Pca2₁ ZrO$_{2}$ with 3.12% Ba on cation sites, compensated by vacancies on 1.56% of O sites, (111) film at +1% biaxial strain, one quasi-random Zr31BaO63 cell, uniform polarization reversal with oxygen crossing the cation planes, through Pbcm | HSE06 on r²SCAN+rVV10 geometries (remark: not checked against measurements) | switching barrier: 161.1 meV per formula unit
e + TaF$_{5}$(THF) → TaF$_{4}$(THF)⁻ + F (gas-phase dissociative attachment, anion as a weakly bound complex of fragments), thf: tetrahydrofuran | ωB97M-V//ωB97X-D3(BJ) (remark: not checked against measurements) | thermochemical threshold energy at 0 K: 5.02 eV
monoclinic HfO$_{2}$, space group P21/c, with Al on 6.25% and P on 6.25% of cation sites, stress-free, one quasi-random Hf28Al2P2O64 cell | hybrid DFT (HSE06) (remark: not checked against measurements) | calculated band gap (counting any defect levels): 5.76 eV
hydrogen transfer from adsorbed CHCHC to the Si-terminated TiSi(210) surface (b < c < a setting) to form adsorbed CCHC | r²SCAN+rVV10//rev-vdW-DF2 (remark: the same calculation in rev-vdW-DF2 missed its lab check) | activation barrier from the adsorbed reactant: 1.22 eV
monoclinic (P21/c) ZrO2 with Dy on 6.25% of the cation sites and compensating vacancies on 1.56% of the O sites, stress-free, one quasi-random Zr30Dy2O63 cell | r²SCAN+rVV10 (remark: not checked against measurements) | energy relative to the polar Pca21 phase: -24.9 meV per formula unit
monoclinic HfO$_{2}$ (No. 14), $\mathrm{W_{Hf}}$ center, net spin 2 μB at charge -2 and 1 μB at charge -3, in a metastable form at charge -2 | hybrid DFT (HSE06) (remark: one charge is never the lowest (negative U); the same atoms are lower as another defect; such energies were too low in their lab check) | vertical photoionization energy (electron release from charge -3): 1.78 eV
wurtzite AlN alloyed with Nd at 8.33% of the cation sites, stress-free, one quasi-random Al44Nd4N48 cell | HSE06 on r²SCAN+rVV10 geometries (remark: this method missed its lab check; 4f levels left out) | calculated band gap (counting any defect levels): 4.58 eV
MoNI$_{2}$* dissociation to MoI$_{2}$* and N* on β-Mo$_{2}$N(001) (Mo/N termination) | harmonic transition-state theory on optB88-vdW//rev-vdW-DF2 (remark: the same calculation in rev-vdW-DF2 missed its lab check on barriers; the program warned about an electronic state; only an estimate, as no saddle converged) | log10 of the backward rate constant in s⁻¹ (300 °C, per site at unit coverages): 2.6
the aqueous reaction H3PO4 + SiH2(SiH3)2 → P(O)(OH)2(OSiH(SiH3)2) + H2, undissociated molecules at 1 mol/L in pure water, no explicit solvent | ωB97M-V/C-PCM//B3LYP-D4 (remark: checked against only a few measurements) | Gibbs energy of reaction at 25 °C: -44.3 kJ/mol
H-terminated Si(111) with one H per top-layer Si atom, etch step F2(g) → F (on a further H) + F (on a further Si), with the surface's Si-H parted, which frees HF (the first reaction of F2 near the Si-Si back bond of (*Si)SiF3), 1.15 nm² cell | rev-vdW-DF2//r²SCAN+rVV10 (remark: not checked against measurements) | reaction energy (from the separated reactants to the product): -6.63 eV
α-cristobalite SiO2(101) with 4.9 single silanols per nm², reaction O-Si(OEt)3* → O-Si(OH)(OEt)2* + CH2=CH2 (alkene elimination; following O-H* + Si(OEt)4 → O-Si(OEt)3* + EtOH; the grafted Si is bonded to one O of the surface), 1.63 nm² cell | HSE06-D3(BJ)//r²SCAN+rVV10 (remark: not checked against measurements) | reaction energy (to the separated products): 1.05 eV | reaction energy (to the separated products, at the best site found): 0.92 eV | reaction energy (to the adsorbed products, before desorption): 0.68 eV | desorption energy of the gaseous product: 0.38 eV
gaseous SiCl(OH), name: chloro(hydroxo)silicon | binary-encounter-Bethe (BEB) theory on Hartree-Fock orbitals with an ωB97M-V threshold (remark: not checked against measurements) | total electron-impact ionization cross section at 12 eV: 0.335 Å² | total electron-impact ionization cross section at 15 eV: 1.18 Å² | total electron-impact ionization cross section at 20 eV: 2.98 Å² | total electron-impact ionization cross section at 30 eV: 5.44 Å² | total electron-impact ionization cross section at 50 eV: 7.38 Å² | total electron-impact ionization cross section at 70 eV: 7.75 Å²
a free-standing (001) film of 10 cation layers cut from rutile (P42/mnm) TiO2, 2×2 cell, with 4 HCl taken up on each face per 84 Å² cell | r²SCAN+rVV10 (remark: not checked against measurements) | surface energy (mean of both faces, relative to the crystal and free HCl at 0 K): 0.29 J/m² | energy change from the bare film (per HCl taken up, negative if favorable): -1.811 eV
reaction Cu(hfac)(vtms)(g) + 3/2 [AlI3]2(g) + 7/2 H2(g) → CuAl2(s) + Al(hfac)I2(g) + vtms(g) + 7 HI(g), hfac: hexafluoroacetylacetonate, vtms: vinyltrimethylsilane, SiC5H12 | ωB97M-V with measured sublimation enthalpies and rev-vdW-DF2's formation energy of the solid (remark: this method missed its lab check) | reaction enthalpy at 298 K: 5.60 eV
a-InGaZnO$_{4}$ (low density, 4.75 g/cc), O atom (bonded to 1 In and 2 Ga at 1.84 to 2.08 Å), defect-free, quenched sample 6 | HSE06 on r²SCAN geometries (remark: such values missed their lab check; a learned potential made the glass) | quadrupole coupling C_Q of ¹⁷O: 5.93 MHz
clean TiN(100) surface, (benzene)(1,3-cyclohexadiene)ruthenium adsorbed on a full inhibitor layer of acetylacetone (enol) (bound by Hacac → C5H7O2* + ½ H2; 3.4 per nm²), less one molecule per cell,, 1.78 nm² cell | r²SCAN+rVV10 (remark: its electronic state is in doubt) | shortest distance from the molecule's Ru to an inhibitor's H: 3.07 Å | height of the precursor's Ru above the undisturbed layer's top heavy atom: 3.4 Å | net Bader charge of the adsorbed molecule: 0.00 e
gaseous Pt(OAc), name: (acetato)platinum | ωB97X-D3(BJ) | zero-point energy: 1.387 eV | lowest harmonic wavenumber: 31 cm-1 | highest harmonic wavenumber: 3194 cm-1
beta-Si$_{3}$N$_{4}$, $\mathrm{P_{N}}$ center, on the N site with 3 Si neighbours at a mean 1.73 Å, net spin 1 μB at charge +1 and 0 μB at charge 0, in a metastable form at charge 0 | hybrid DFT (HSE06) (remark: one charge is never the lowest (negative U)) | transition level above valence band (+1/0): 1.99 eV | transition level below conduction band (+1/0): 3.78 eV
hexagonal AlN (No. 186), N-site vacancy at the core of an a-type threading edge dislocation, Burgers vector 1/3⟨11-20⟩, line along [0001], glide plane (1-100), core structure: 4 ring, one defect per 10.0 Å of line | DFT (r2SCAN) | distance of its best site from the core's centre (charge +1): 1.8 Å | excess Voronoi volume of its best site in the clean core (charge +1): -3.2 %
single H2O inserted into amorphous In-Ga-Zn oxide (10:1:1 cation ratio) as an intact molecule or an OH pair, at a site beside a void where it rests at charge 0 as two hydroxyls, with O bonded to In at 2.12 Å, In at 2.14 Å, and O bonded to In at 2.12 Å, In at 2.18 Å, Fermi level at the conduction band minimum, against water vapour | DFT (r2SCAN) (remark: a learned potential made the glass; not checked against measurements, and a related check on crystals missed; without dispersion; one site in one model) | formation energy (charge 0): -1.60 eV
amorphous indium gallium zinc oxide with an atomic ratio of In:Ga:Zn = 1:3:2, O atom (bonded to 2 Ga and 1 Zn; 2.88 Å from the defect) at an O vacancy holding one H (charge +1; as H on metal; the missing O was bonded to 3 Ga; nearest metals Ga at 1.7 Å, Ga at 2.0 Å, Ga at 2.2 Å, Ga at 3.5 Å and Ga at 3.5 Å) | DFT (r2SCAN) (remark: such values missed their lab check; a learned potential made the glass) | quadrupole coupling C_Q of ¹⁷O: 4.94 MHz | field-gradient asymmetry η: 0.67
zincblende AlAs, $\mathrm{Ge_{As}}$ center, charge -1, no free-carrier scattering, 1e20 defects/cm³ | r²SCAN + T-matrix and Boltzmann transport (remark: this method missed its lab check on dopants that give free carriers; the defect's scattering is probably a little low; the change in the bonds probably reaches beyond the atoms calculated) | lattice thermal conductivity at 300 K (free paths limited by boundaries to 20 nm): 8.77 W/(m K) | lattice thermal conductivity at 300 K (free paths limited by boundaries to 100 nm): 23.8 W/(m K) | lattice thermal conductivity at 300 K (free paths limited by boundaries to 1000 nm): 56.2 W/(m K)
clean Mo(110) surface, reaction Mo(NtBu)2(NMe2)2 → Mo(NtBu)(NMe2)2* + NtBu* (Mo(NtBu)2(NMe2)2 = bis(tert-butylimido)bis(dimethylamido)molybdenum), 1.54 nm² cell | r²SCAN+rVV10 (remark: not checked against measurements) | reaction energy (from the separated reactants to the adsorbed products): -6.19 eV
initially bare (0001) surface of α-Al$_{2}$O$_{3}$ after O → 2 Cl exchange at 2.9 O sites per nm², reaction O(surface) + 2 HCl(g) → 2 Cl(surface) + H2O(g), 1.37 nm² cell | (RPA+rSE)@PBEsol//r²SCAN+rVV10 (remark: not checked against measurements) | mean reaction energy (from zero up to this coverage): -1.27 eV